rev-vdW-DF2 gives Ti_2 supported on hydroxylated α-Al2O3 (0001) with 15.3 bridging OH/nm² (lowest form found, including any reaction with the surface) (remark: the same calculation in r2SCAN+rVV10 missed its lab check; includes the adatoms' reaction with the surface's H; it reacts with the surface, and a lower structure may well be missing) a binding energy per atom against isolated adatoms (positive if bound) of -1.71 eV.
HSE06 hybrid DFT predicts that interstitial Fe near the interface of Si4O5N2 on Si(001) (0.2 Å into the Si from interface 2, bonded to 1 N + 4 Si at charge +2, bonded to 1 N + 5 Si at charge -1) (remark: one site in one model) has a net spin moment (charge state -1) of 3 μB, a length of the Fe atom's shortest bond, to N (charge state -1) of 2.186 Å, an intrinsic atomic orbital (IAO) charge of the Fe atom (charge state -1) of 0.55 e and a largest Hirshfeld spin of one atom, on Fe (charge state -1) of 2.47 μB.